Computed values

At the optB88-vdW level, trigonal MoReS₂Te₂ in P3m1, No. 156 ((0001) plane strained biaxially by -4.5%) shows a density of states within about 0.2 eV of the Fermi energy of 0.320 states/eV per atom.